{"compound": "SrInF5 (strontium indium fluoride)", "space_group": "C2/c", "method": "r2SCAN shifted to the HSE06 gap", "onset of direct absorption at 1 per μm [eV]": 7.69, "theoretical onset above band gap [eV]": 0.35, "onset of direct absorption at 10 per μm [eV]": 8.33, "direct absorption at 589 nm [per μm]": 0.00, "efficiency of an ideal solar cell 0.5 μm thick by direct absorption [%]": 0.0}
{"compound": "PbCu(SO4)(OH)2", "space_group": "P2_1/m", "method": "r2SCAN+rVV10 shifted to the HSE06 gap", "onset of direct absorption at 1 per μm [eV]": 5.47, "theoretical onset above band gap [eV]": 1.62, "onset of direct absorption at 10 per μm [eV]": 7.12, "direct absorption at 589 nm [per μm]": 0.00, "efficiency of an ideal solar cell 0.5 μm thick by direct absorption [%]": 0.0}
{"compound": "K2BaGeO4", "space_group": "I-4", "method": "r2SCAN shifted to the HSE06 gap", "onset of direct absorption at 1 per μm [eV]": 5.20, "theoretical onset above band gap [eV]": 0.70, "onset of direct absorption at 10 per μm [eV]": 5.78, "direct absorption at 589 nm [per μm]": 0.00, "efficiency of an ideal solar cell 0.5 μm thick by direct absorption [%]": 0.0}
{"compound": "C11H24N2O4", "space_group": "P1", "method": "r2SCAN+rVV10 shifted to the HSE06 gap", "onset of direct absorption at 1 per μm [eV]": 6.95, "theoretical onset above band gap [eV]": 0.09, "onset of direct absorption at 10 per μm [eV]": 7.59, "direct absorption at 589 nm [per μm]": 0.00, "efficiency of an ideal solar cell 0.5 μm thick by direct absorption [%]": 0.0}
{"compound": "Ba2SeF2", "space_group": "Fddd", "method": "r2SCAN+rVV10 shifted to the HSE06 gap", "onset of direct absorption at 1 per μm [eV]": 4.17, "theoretical onset above band gap [eV]": 0.53, "onset of direct absorption at 10 per μm [eV]": 4.44, "direct absorption at 589 nm [per μm]": 0.00, "efficiency of an ideal solar cell 0.5 μm thick by direct absorption [%]": 0.0}
{"compound": "K2Hf2S5 (potassium hafnium sulfide)", "space_group": "C2/c", "method": "r2SCAN+rVV10 shifted to the HSE06 gap", "onset of direct absorption at 1 per μm [eV]": 3.39, "theoretical onset above band gap [eV]": 0.32, "onset of direct absorption at 10 per μm [eV]": 3.50, "direct absorption at 589 nm [per μm]": 0.00, "efficiency of an ideal solar cell 0.5 μm thick by direct absorption [%]": 1.6}
{"compound": "C13H15NO5S", "space_group": "P-1", "method": "r2SCAN+rVV10 shifted to the HSE06 gap", "onset of direct absorption at 1 per μm [eV]": 3.66, "theoretical onset above band gap [eV]": 0.16, "onset of direct absorption at 10 per μm [eV]": 3.72, "direct absorption at 589 nm [per μm]": 0.00, "efficiency of an ideal solar cell 0.5 μm thick by direct absorption [%]": 0.8}
{"compound": "RbThSe2Cl", "space_group": "P2_1/m", "method": "r2SCAN+rVV10 shifted to the HSE06 gap", "onset of direct absorption at 1 per μm [eV]": 3.51, "theoretical onset above band gap [eV]": 0.26, "onset of direct absorption at 10 per μm [eV]": 3.69, "direct absorption at 589 nm [per μm]": 0.00, "efficiency of an ideal solar cell 0.5 μm thick by direct absorption [%]": 1.2}
{"compound": "KBiMo2O8 (potassium bismuth molybdenum oxide)", "space_group": "P-3m1", "method": "r2SCAN shifted to the HSE06 gap + SOC", "onset of direct absorption at 1 per μm [eV]": 4.08, "theoretical onset above band gap [eV]": 0.00, "onset of direct absorption at 10 per μm [eV]": 4.15, "direct absorption at 589 nm [per μm]": 0.00, "efficiency of an ideal solar cell 0.5 μm thick by direct absorption [%]": 0.0}
{"compound": "Mg2InPaO6 (magnesium indium protactinium oxide)", "space_group": "R3", "method": "r2SCAN shifted to the HSE06 gap", "onset of direct absorption at 1 per μm [eV]": 5.28, "theoretical onset above band gap [eV]": 0.26, "onset of direct absorption at 10 per μm [eV]": 5.82, "direct absorption at 589 nm [per μm]": 0.00, "efficiency of an ideal solar cell 0.5 μm thick by direct absorption [%]": 0.0}
{"compound": "AlVO4 (aluminum vanadate)", "space_group": "P2/c", "method": "r2SCAN shifted to the HSE06 gap", "onset of direct absorption at 1 per μm [eV]": 2.86, "theoretical onset above band gap [eV]": 0.06, "onset of direct absorption at 10 per μm [eV]": 3.35, "direct absorption at 589 nm [per μm]": 0.00, "efficiency of an ideal solar cell 0.5 μm thick by direct absorption [%]": 6.0}
{"compound": "RbEuMo2O8 (rubidium europium molybdenum oxide)", "space_group": "P4/nnc", "method": "r2SCAN shifted to the HSE06 gap", "onset of direct absorption at 1 per μm [eV]": 3.13, "theoretical onset above band gap [eV]": 0.03, "onset of direct absorption at 10 per μm [eV]": 3.32, "direct absorption at 589 nm [per μm]": 0.00, "efficiency of an ideal solar cell 0.5 μm thick by direct absorption [%]": 3.1}
{"compound": "BaZnO2", "space_group": "Pna21", "method": "r2SCAN shifted to the HSE06 gap", "onset of direct absorption at 1 per μm [eV]": 3.90, "theoretical onset above band gap [eV]": 0.13, "onset of direct absorption at 10 per μm [eV]": 4.88, "direct absorption at 589 nm [per μm]": 0.00, "efficiency of an ideal solar cell 0.5 μm thick by direct absorption [%]": 0.1}
{"compound": "RbCdCl3 (rubidium cadmium chloride)", "space_group": "Pnma", "method": "r2SCAN+rVV10 shifted to the HSE06 gap", "onset of direct absorption at 1 per μm [eV]": 5.31, "theoretical onset above band gap [eV]": 0.19, "onset of direct absorption at 10 per μm [eV]": 5.98, "direct absorption at 589 nm [per μm]": 0.00, "efficiency of an ideal solar cell 0.5 μm thick by direct absorption [%]": 0.0}
{"compound": "LiLaF4 (lithium lanthanum fluoride)", "space_group": "I4_1/a", "method": "r2SCAN shifted to the HSE06 gap", "onset of direct absorption at 1 per μm [eV]": 9.93, "theoretical onset above band gap [eV]": 0.00, "onset of direct absorption at 10 per μm [eV]": 9.97, "direct absorption at 589 nm [per μm]": 0.00, "efficiency of an ideal solar cell 0.5 μm thick by direct absorption [%]": 0.0}
{"compound": "EuBe2(BO3)2", "space_group": "Fddd", "method": "r2SCAN shifted to the HSE06 gap", "onset of direct absorption at 1 per μm [eV]": 4.37, "theoretical onset above band gap [eV]": 0.56, "onset of direct absorption at 10 per μm [eV]": 4.84, "direct absorption at 589 nm [per μm]": 0.00, "efficiency of an ideal solar cell 0.5 μm thick by direct absorption [%]": 0.0}
{"compound": "C10H16BrN3", "space_group": "Cc", "method": "r2SCAN+rVV10 shifted to the HSE06 gap", "onset of direct absorption at 1 per μm [eV]": 5.59, "theoretical onset above band gap [eV]": 0.02, "onset of direct absorption at 10 per μm [eV]": 5.64, "direct absorption at 589 nm [per μm]": 0.00, "efficiency of an ideal solar cell 0.5 μm thick by direct absorption [%]": 0.0}
{"compound": "CsScBr4 (cesium scandium bromide)", "space_group": "C2/c", "method": "r2SCAN+rVV10 shifted to the HSE06 gap", "onset of direct absorption at 1 per μm [eV]": 4.33, "theoretical onset above band gap [eV]": 0.09, "onset of direct absorption at 10 per μm [eV]": 4.55, "direct absorption at 589 nm [per μm]": 0.00, "efficiency of an ideal solar cell 0.5 μm thick by direct absorption [%]": 0.0}
{"compound": "C14H14OSe", "space_group": "P-1", "method": "r2SCAN+rVV10 shifted to the HSE06 gap", "onset of direct absorption at 1 per μm [eV]": 4.42, "theoretical onset above band gap [eV]": 0.05, "onset of direct absorption at 10 per μm [eV]": 4.59, "direct absorption at 589 nm [per μm]": 0.00, "efficiency of an ideal solar cell 0.5 μm thick by direct absorption [%]": 0.0}
{"compound": "U3O8(OH)2", "space_group": "P-1", "method": "r2SCAN shifted to the HSE06 gap", "onset of direct absorption at 1 per μm [eV]": 4.25, "theoretical onset above band gap [eV]": 0.23, "onset of direct absorption at 10 per μm [eV]": 4.49, "direct absorption at 589 nm [per μm]": 0.00, "efficiency of an ideal solar cell 0.5 μm thick by direct absorption [%]": 0.0}
{"compound": "SrMg2WN4", "space_group": "Pmn21", "method": "r2SCAN shifted to the HSE06 gap", "onset of direct absorption at 1 per μm [eV]": 4.49, "theoretical onset above band gap [eV]": 0.60, "onset of direct absorption at 10 per μm [eV]": 4.62, "direct absorption at 589 nm [per μm]": 0.00, "efficiency of an ideal solar cell 0.5 μm thick by direct absorption [%]": 0.0}
{"compound": "GaPO3Se", "space_group": "P1", "method": "r2SCAN shifted to the HSE06 gap", "onset of direct absorption at 1 per μm [eV]": 4.90, "theoretical onset above band gap [eV]": 0.61, "onset of direct absorption at 10 per μm [eV]": 6.07, "direct absorption at 589 nm [per μm]": 0.00, "efficiency of an ideal solar cell 0.5 μm thick by direct absorption [%]": 0.0}
{"compound": "Ca2SnBr6", "space_group": "R-3m", "method": "r2SCAN+rVV10 shifted to the HSE06 gap", "onset of direct absorption at 1 per μm [eV]": 3.30, "theoretical onset above band gap [eV]": 0.26, "onset of direct absorption at 10 per μm [eV]": 4.22, "direct absorption at 589 nm [per μm]": 0.00, "efficiency of an ideal solar cell 0.5 μm thick by direct absorption [%]": 1.9}
{"compound": "Zn2VO4(OH)", "space_group": "Pnma", "method": "r2SCAN shifted to the HSE06 gap", "onset of direct absorption at 1 per μm [eV]": 4.56, "theoretical onset above band gap [eV]": 0.20, "onset of direct absorption at 10 per μm [eV]": 4.86, "direct absorption at 589 nm [per μm]": 0.00, "efficiency of an ideal solar cell 0.5 μm thick by direct absorption [%]": 0.0}
{"compound": "C8H4MnO4", "space_group": "P2/c", "method": "r2SCAN+rVV10 shifted to the HSE06 gap", "onset of direct absorption at 1 per μm [eV]": 3.50, "theoretical onset above band gap [eV]": 0.02, "onset of direct absorption at 10 per μm [eV]": 3.63, "direct absorption at 589 nm [per μm]": 0.00, "efficiency of an ideal solar cell 0.5 μm thick by direct absorption [%]": 1.2}
{"compound": "Cu2CdB2O6", "space_group": "P2_1/c", "method": "r2SCAN shifted to the HSE06 gap", "onset of direct absorption at 1 per μm [eV]": 3.64, "theoretical onset above band gap [eV]": 0.01, "onset of direct absorption at 10 per μm [eV]": 3.69, "direct absorption at 589 nm [per μm]": 0.00, "efficiency of an ideal solar cell 0.5 μm thick by direct absorption [%]": 0.7}
{"compound": "PbCdI2Br2", "space_group": "C2/m", "method": "r2SCAN+rVV10 shifted to the HSE06 gap", "onset of direct absorption at 1 per μm [eV]": 3.77, "theoretical onset above band gap [eV]": 0.42, "onset of direct absorption at 10 per μm [eV]": 3.90, "direct absorption at 589 nm [per μm]": 0.00, "efficiency of an ideal solar cell 0.5 μm thick by direct absorption [%]": 0.3}
{"compound": "KBa3NbO6", "space_group": "R-3c", "method": "r2SCAN shifted to the HSE06 gap", "onset of direct absorption at 1 per μm [eV]": 4.87, "theoretical onset above band gap [eV]": 0.11, "onset of direct absorption at 10 per μm [eV]": 5.03, "direct absorption at 589 nm [per μm]": 0.00, "efficiency of an ideal solar cell 0.5 μm thick by direct absorption [%]": 0.0}
{"compound": "wurtzite-derived Zn2PN3", "method": "r2SCAN shifted to the HSE06 gap", "onset of direct absorption at 1 per μm [eV]": 5.05, "theoretical onset above band gap [eV]": 0.88, "onset of direct absorption at 10 per μm [eV]": 5.86, "direct absorption at 589 nm [per μm]": 0.00, "efficiency of an ideal solar cell 0.5 μm thick by direct absorption [%]": 0.0}
{"compound": "Sr(BF4)F", "space_group": "C2/c", "method": "r2SCAN shifted to the HSE06 gap", "onset of direct absorption at 1 per μm [eV]": 8.37, "theoretical onset above band gap [eV]": 0.29, "onset of direct absorption at 10 per μm [eV]": 10.88, "direct absorption at 589 nm [per μm]": 0.00, "efficiency of an ideal solar cell 0.5 μm thick by direct absorption [%]": 0.0}
{"compound": "Pb4IF7", "space_group": "Cmcm", "method": "r2SCAN shifted to the HSE06 gap + SOC", "onset of direct absorption at 1 per μm [eV]": 3.62, "theoretical onset above band gap [eV]": 0.20, "onset of direct absorption at 10 per μm [eV]": 3.96, "direct absorption at 589 nm [per μm]": 0.00, "efficiency of an ideal solar cell 0.5 μm thick by direct absorption [%]": 0.7}
{"compound": "LaV2O6(IO3)", "space_group": "Pbcm", "method": "r2SCAN shifted to the HSE06 gap", "onset of direct absorption at 1 per μm [eV]": 4.04, "theoretical onset above band gap [eV]": 0.09, "onset of direct absorption at 10 per μm [eV]": 4.40, "direct absorption at 589 nm [per μm]": 0.00, "efficiency of an ideal solar cell 0.5 μm thick by direct absorption [%]": 0.0}